DFT results

| crystal | symmetry | theory | result |
|---|---|---|---|
| tetragonal Ag2BaSe2 | I4/mmm | r2SCAN+rVV10 | electron mass (in the ab plane) 0.21 m_e; electron mass (along c) 0.14 m_e |
| hexagonal CrGe3Pr | P6_3/mmc | r2SCAN | absorption of a small sphere in water (400 to 700 nm) 9.8 μm²/μm³; absorption of a small sphere in water (700 to 1350 nm) 3.3 μm²/μm³ |
| tetragonal MoPd12Sn3 | P4/mmm | r2SCAN | site moments (Mo) 1.09 μB |
| hexagonal AlHf4InN2 | P-6m2 | r2SCAN | formation energy -1.15 eV per atom |
| trigonal AlCrV | P3m1 | r2SCAN | interband ε2 (0.5 eV) 57; interband ε2 (0.75 eV) 51; interband ε2 (1 eV) 37; interband ε2 (1.25 eV) 17; interband ε2 (1.5 eV) 17; interband ε2 (2 eV) 21 |
| monoclinic BiSe2Sn4Te | P2/m | r2SCAN+rVV10 | absorption of a small sphere in water (400 to 700 nm) 8.6 μm²/μm³; absorption of a small sphere in water (700 to 1350 nm) 1.9 μm²/μm³ |
| rhombohedral Ra3S8V2 | R-3m | r2SCAN+rVV10 | mean Bader charge (Ra) 1.58 e; mean Bader charge (V) 1.62 e; mean Bader charge (S) -1.00 e |
| cubic tin | Pm-3m | r2SCAN | absorption of a small sphere in water (400 to 700 nm) 3.4 μm²/μm³; absorption of a small sphere in water (700 to 1350 nm) 0.63 μm²/μm³ |